* adlayer of IrCp on Ir(111), 1.03 nm² cell: rev-vdW-DF2 (remark: not checked against measurements; a forced packing, past saturation) mean formation energy per adsorbate (4.8 per nm², against Ir(s), CH4(g) and H2(g)) 5.93 eV
* atomic fluorine adsorbed as a layer on Al-terminated RuAl(100), 1.07 nm² cell: rev-vdW-DF2 (remark: not checked against measurements; the surface itself rearranges) mean formation energy per adsorbate (11.2 per nm², against F2(g)) -4.31 eV, mean formation energy per adsorbate (13.0 per nm², against F2(g)) -4.24 eV, mean formation energy per adsorbate (14.9 per nm², against F2(g)) -4.16 eV
* SiH3* on Si-terminated tetragonal WSi2(112), 1.24 nm² cell: RPBE//rev-vdW-DF2 (remark: not checked against measurements) mean formation energy per adsorbate (2.4 per nm², against SiH4(g) and H2(g)) -0.50 eV, mean formation energy per adsorbate (3.2 per nm², against SiH4(g) and H2(g)) -0.48 eV, mean formation energy per adsorbate (4.0 per nm², against SiH4(g) and H2(g)) -0.41 eV, mean formation energy per adsorbate (4.8 per nm², against SiH4(g) and H2(g)) -0.35 eV, mean formation energy per adsorbate (5.6 per nm², against SiH4(g) and H2(g)) -0.18 eV, mean formation energy per adsorbate (6.4 per nm², against SiH4(g) and H2(g)) -0.05 eV
* an adlayer of CHC on Co/Si-terminated CoSi(100), 1.17 nm² cell: RPBE//rev-vdW-DF2 (remark: not checked against measurements) mean formation energy per adsorbate (0.9 per nm², against CH4(g) and H2(g)) 3.77 eV, mean formation energy per adsorbate (1.7 per nm², against CH4(g) and H2(g)) 4.06 eV, mean formation energy per adsorbate (2.6 per nm², against CH4(g) and H2(g)) 3.93 eV, mean formation energy per adsorbate (4.3 per nm², against CH4(g) and H2(g)) 3.80 eV, mean formation energy per adsorbate (5.1 per nm², against CH4(g) and H2(g)) 3.81 eV
* an adlayer of atomic N on Si-terminated NbSi2(10-12), 1.53 nm² cell: RPBE//rev-vdW-DF2 (remark: not checked against measurements; the surface itself rearranges) mean formation energy per adsorbate (2.0 per nm², against N2(g)) -0.73 eV, mean formation energy per adsorbate (3.9 per nm², against N2(g)) -0.63 eV, mean formation energy per adsorbate (5.9 per nm², against N2(g)) -0.53 eV, mean formation energy per adsorbate (11.7 per nm², against N2(g)) -0.33 eV
* CH adsorbed on Mo(110), 1.12 nm² cell: rev-vdW-DF2 mean formation energy per adsorbate (0.9 per nm², against CH4(g) and H2(g)) 0.17 eV, mean formation energy per adsorbate (3.6 per nm², against CH4(g) and H2(g)) 0.12 eV, mean formation energy per adsorbate (5.3 per nm², against CH4(g) and H2(g)) 0.32 eV, mean formation energy per adsorbate (7.1 per nm², against CH4(g) and H2(g)) 0.41 eV, mean formation energy per adsorbate (8.9 per nm², against CH4(g) and H2(g)) 0.55 eV, mean formation energy per adsorbate (10.7 per nm², against CH4(g) and H2(g)) 0.68 eV
* NH2 adlayer on the Si/Ti-terminated C54-TiSi2(131) surface (a < b < c), 1.11 nm² cell: r²SCAN+rVV10//rev-vdW-DF2 (remark: not checked against measurements; the surface itself rearranges) mean formation energy per adsorbate (11.8 per nm², against NH3(g) and H2(g)) -0.54 eV
* atomic Cl adlayer on Al/Ni-terminated NiAl(110), 0.94 nm² cell: r²SCAN+rVV10//rev-vdW-DF2 (remark: not checked against measurements) mean formation energy per adsorbate (1.1 per nm², against Cl2(g)) -2.14 eV, mean formation energy per adsorbate (6.4 per nm², against Cl2(g)) -2.22 eV, mean formation energy per adsorbate (8.5 per nm², against Cl2(g)) -2.25 eV, mean formation energy per adsorbate (9.6 per nm², against Cl2(g)) -2.13 eV, mean formation energy per adsorbate (10.7 per nm², against Cl2(g)) -1.95 eV, mean formation energy per adsorbate (12.8 per nm², against Cl2(g)) -1.55 eV
* adlayer of Cp on Si-terminated IrSi(011) (axes b < a < c), 1.57 nm² cell: rev-vdW-DF2 (remark: not checked against measurements; at best metastable in rev-vdW-DF2; a forced packing, past saturation) mean formation energy per adsorbate (5.7 per nm², against CH4(g) and H2(g)) 6.15 eV
* an adlayer of Cp on Rh(211), 1.78 nm² cell: optB88-vdW//rev-vdW-DF2 (remark: not checked against measurements) mean formation energy per adsorbate (3.9 per nm², against CH4(g) and H2(g)) 4.44 eV, mean formation energy per adsorbate (4.5 per nm², against CH4(g) and H2(g)) 4.74 eV
* SiF(ads) layer on ZrSi2(021) (Si-term., c < a < b), 0.92 nm² cell: r²SCAN+rVV10//rev-vdW-DF2 (remark: not checked against measurements; lies above a mixture of thinner and denser layers in rev-vdW-DF2) mean formation energy per adsorbate (13.1 per nm², against HF(g), SiH4(g) and H2(g)) -1.09 eV
* atomic N adlayer on Ni/Si-terminated NiSi(111), 1.16 nm² cell: optB88-vdW//rev-vdW-DF2 (remark: not checked against measurements) mean formation energy per adsorbate (0.9 per nm², against N2(g)) -0.74 eV, mean formation energy per adsorbate (3.5 per nm², against N2(g)) -0.73 eV
* an adlayer of SiH on Ru(10-11), 0.93 nm² cell: r²SCAN+rVV10//rev-vdW-DF2 mean formation energy per adsorbate (1.1 per nm², against SiH4(g) and H2(g)) -2.60 eV, mean formation energy per adsorbate (4.3 per nm², against SiH4(g) and H2(g)) -2.54 eV, mean formation energy per adsorbate (7.6 per nm², against SiH4(g) and H2(g)) -2.48 eV, mean formation energy per adsorbate (8.6 per nm², against SiH4(g) and H2(g)) -2.36 eV, mean formation energy per adsorbate (9.7 per nm², against SiH4(g) and H2(g)) -2.29 eV, mean formation energy per adsorbate (11.9 per nm², against SiH4(g) and H2(g)) -2.10 eV
* atomic Cl adlayer on Si/Ti-terminated Ti5Si3(0001), 1.44 nm² cell: RPBE//rev-vdW-DF2 (remark: not checked against measurements; its magnetic state may differ from rev-vdW-DF2's; the program warned about an electronic state) mean formation energy per adsorbate (0.7 per nm², against Cl2(g)) -3.15 eV, mean formation energy per adsorbate (2.8 per nm², against Cl2(g)) -2.81 eV, mean formation energy per adsorbate (11.1 per nm², against Cl2(g)) -1.42 eV
* CoSi2(110) slab with Co/Si termination and an OH adsorbate layer, 1.21 nm² cell: rev-vdW-DF2 (remark: not checked against measurements; the surface itself rearranges; may be far too high, as forms that rebuild the surface were set aside) mean formation energy per adsorbate (14.0 per nm², against H2O(g) and H2(g)) -0.79 eV
* NH adlayer on the Ru/Si-terminated RuSi(110) surface (CsCl structure), 0.97 nm² cell: r²SCAN+rVV10//rev-vdW-DF2 (remark: not checked against measurements; the surface itself rearranges) mean formation energy per adsorbate (10.3 per nm², against NH3(g) and H2(g)) -0.09 eV, mean formation energy per adsorbate (12.3 per nm², against NH3(g) and H2(g)) 0.03 eV, mean formation energy per adsorbate (14.4 per nm², against NH3(g) and H2(g)) 0.20 eV, mean formation energy per adsorbate (16.5 per nm², against NH3(g) and H2(g)) 0.35 eV
* an adlayer of SiH on Si-terminated NiSi2(111), 1.15 nm² cell: optB88-vdW//rev-vdW-DF2 (remark: not checked against measurements; the surface itself rearranges; at best metastable in rev-vdW-DF2) mean formation energy per adsorbate (12.2 per nm², against SiH4(g) and H2(g)) 0.13 eV
* an adlayer of atomic H on Si-terminated HfSi(210) (axes b < c < a), 1.07 nm² cell: optB88-vdW//rev-vdW-DF2 (remark: not checked against measurements; lies above a mixture of thinner and denser layers in rev-vdW-DF2) mean formation energy per adsorbate (9.4 per nm², against H2(g)) -0.14 eV
* atomic F adlayer on Si-terminated TiSi(210) (b < c < a), 0.97 nm² cell: optB88-vdW//rev-vdW-DF2 (remark: not checked against measurements; the surface itself rearranges) mean formation energy per adsorbate (16.4 per nm², against F2(g)) -3.82 eV
* an adlayer of acac on Sc/Si-terminated ScSi(010) (axes c < a < b), 1.6 nm² cell, acac: acetylacetonate: rev-vdW-DF2 (remark: not checked against measurements; lies above a mixture of thinner and denser layers in rev-vdW-DF2) mean formation energy per adsorbate (1.3 per nm², against CH4(g), H2O(g) and H2(g)) 2.19 eV, mean formation energy per adsorbate (1.9 per nm², against CH4(g), H2O(g) and H2(g)) 2.13 eV
* an adlayer of OH on Si-terminated PtSi(011) (axes b < a < c), 1.58 nm² cell: r²SCAN+rVV10//rev-vdW-DF2 (remark: not checked against measurements; the surface itself rearranges; lies above a mixture of thinner and denser layers in rev-vdW-DF2; may be far too high, as forms that rebuild the surface were set aside) mean formation energy per adsorbate (10.8 per nm², against H2O(g) and H2(g)) -1.04 eV, mean formation energy per adsorbate (12.0 per nm², against H2O(g) and H2(g)) -0.97 eV
* an adlayer of CHC on Al/Co-terminated CoAl(110), 0.91 nm² cell: r²SCAN+rVV10//rev-vdW-DF2 (remark: not checked against measurements; the slab's lower magnetic state isn't used) mean formation energy per adsorbate (1.1 per nm², against CH4(g) and H2(g)) 2.58 eV, mean formation energy per adsorbate (4.4 per nm², against CH4(g) and H2(g)) 2.37 eV, mean formation energy per adsorbate (5.5 per nm², against CH4(g) and H2(g)) 2.63 eV, mean formation energy per adsorbate (6.6 per nm², against CH4(g) and H2(g)) 2.83 eV, mean formation energy per adsorbate (7.7 per nm², against CH4(g) and H2(g)) 3.13 eV, mean formation energy per adsorbate (8.8 per nm², against CH4(g) and H2(g)) 3.42 eV
* an adlayer of SiF on Si-terminated Mo5Si3(110), 1.01 nm² cell: RPBE//rev-vdW-DF2 (remark: not checked against measurements; at best metastable in rev-vdW-DF2) mean formation energy per adsorbate (10.9 per nm², against HF(g), SiH4(g) and H2(g)) -0.77 eV, mean formation energy per adsorbate (12.9 per nm², against HF(g), SiH4(g) and H2(g)) -0.57 eV
* atomic I adlayer on Ni(111), 0.85 nm² cell: optB88-vdW//rev-vdW-DF2 (remark: not checked against measurements) mean formation energy per adsorbate (1.2 per nm², against I2(g)) -2.04 eV, mean formation energy per adsorbate (2.4 per nm², against I2(g)) -2.03 eV, mean formation energy per adsorbate (3.5 per nm², against I2(g)) -2.03 eV, mean formation energy per adsorbate (4.7 per nm², against I2(g)) -2.03 eV, mean formation energy per adsorbate (5.9 per nm², against I2(g)) -1.81 eV, mean formation energy per adsorbate (7.1 per nm², against I2(g)) -1.59 eV
* an adlayer of NH on Cu(111), 0.9 nm² cell: r²SCAN+rVV10//rev-vdW-DF2 (remark: the surface itself rearranges; at best metastable in rev-vdW-DF2; may be far too high, as forms that rebuild the surface were set aside) mean formation energy per adsorbate (10.0 per nm², against NH3(g) and H2(g)) 1.14 eV, mean formation energy per adsorbate (11.1 per nm², against NH3(g) and H2(g)) 1.30 eV
* Cp/Al3Sc(111) (Al/Sc-terminated), 2.03 nm² cell: rev-vdW-DF2 (remark: not checked against measurements; the surface itself rearranges; at best metastable in rev-vdW-DF2; a forced packing, past saturation) mean formation energy per adsorbate (3.9 per nm², against CH4(g) and H2(g)) 5.13 eV
* (10-11)-oriented, silicon-terminated hexagonal MoSi2 with an atomic carbon overlayer, 1.07 nm² cell: rev-vdW-DF2 (remark: not checked against measurements; the surface itself rearranges) mean formation energy per adsorbate (3.7 per nm², against CH4(g) and H2(g)) 1.83 eV, mean formation energy per adsorbate (5.6 per nm², against CH4(g) and H2(g)) 1.83 eV, mean formation energy per adsorbate (7.5 per nm², against CH4(g) and H2(g)) 1.99 eV, mean formation energy per adsorbate (10.3 per nm², against CH4(g) and H2(g)) 2.19 eV, mean formation energy per adsorbate (11.2 per nm², against CH4(g) and H2(g)) 2.23 eV
* adlayer of Cp on Ni-terminated δ-Ni2Si(100) (axes b < a < c), 1.05 nm² cell: RPBE//rev-vdW-DF2 (remark: not checked against measurements) mean formation energy per adsorbate (1.0 per nm², against CH4(g) and H2(g)) 6.08 eV, mean formation energy per adsorbate (1.9 per nm², against CH4(g) and H2(g)) 6.14 eV, mean formation energy per adsorbate (2.9 per nm², against CH4(g) and H2(g)) 6.68 eV, mean formation energy per adsorbate (3.8 per nm², against CH4(g) and H2(g)) 7.02 eV
* an adlayer of NH2 on Al-terminated θ-CuAl2(001), 1.46 nm² cell: rev-vdW-DF2 (remark: not checked against measurements; the surface itself rearranges) mean formation energy per adsorbate (8.2 per nm², against NH3(g) and H2(g)) -0.92 eV, mean formation energy per adsorbate (10.9 per nm², against NH3(g) and H2(g)) -0.85 eV
* an adlayer of OH on Al/Rh-terminated RhAl(110), 1.01 nm² cell: RPBE//rev-vdW-DF2 (remark: not checked against measurements) mean formation energy per adsorbate (1.0 per nm², against H2O(g) and H2(g)) -0.18 eV, mean formation energy per adsorbate (4.0 per nm², against H2O(g) and H2(g)) -0.26 eV
* CH2CHCH2 adsorbed on Pt(111), 1.29 nm² cell: optB88-vdW//rev-vdW-DF2 (remark: a forced packing, past saturation) mean formation energy per adsorbate (7.0 per nm², against CH4(g) and H2(g)) 3.01 eV
* Si-terminated RhSi(011) surface (MnP type, axes b < a < c) with adsorbed C atoms, 1.58 nm² cell: rev-vdW-DF2 (remark: not checked against measurements; the surface itself rearranges) mean formation energy per adsorbate (10.1 per nm², against CH4(g) and H2(g)) 2.98 eV